Crystal	Space group	System	Theory	Remark	Formation energy E_f [eV]
Pt2TaS2Se4	Cm	neutral Pt-site vacancy (next to 1 S and 5 Se), 27-atom cell, from the pure elements	HSE06+D3(BJ)	doubtful: it includes the strain energy of another functional's geometry	2.0
H2NiSeO5	C2/c	neutral H vacancy, 36-atom cell, from the pure elements	DFT (PBEsol)	-	2.0